DFT results

Ba₂AsP [Cm, monoclinic] by HSE06 → calculated band gap 0.42 eV
Cr₃VP₆O₂₄ [P1, triclinic] by r2SCAN+U → calculated band gap 0.17 eV
PdK₂I₄ [I4/mmm, tetragonal] by HSE06 → calculated band gap 1.67 eV
SnAgSb₂Te₄ [P2/m, monoclinic] by r2SCAN+rVV10 → calculated band gap 0.00 eV
Rh₂CaBa₃O₉ [C2/c, monoclinic] by HSE06 → calculated band gap 0.85 eV
GaInBa [P6̄m2, hexagonal] by r2SCAN → calculated band gap 0.00 eV
α-P₄S₅ by HSE06 → calculated band gap 3.18 eV
YCsS₄ [P4/nbm, tetragonal] by HSE06 → calculated band gap 2.01 eV
HfMnSr₂O₆ [C2/m, monoclinic] by HSE06 → calculated band gap 3.48 eV
C15H13FN2S [P-1] by HSE06 → calculated band gap 3.60 eV
PtPoBr₂ [P2₁/m, monoclinic] by r2SCAN+rVV10 → calculated band gap 0.73 eV
Sc₂S₂IBr [Pmm2, orthorhombic] by r2SCAN+rVV10 → calculated band gap 2.02 eV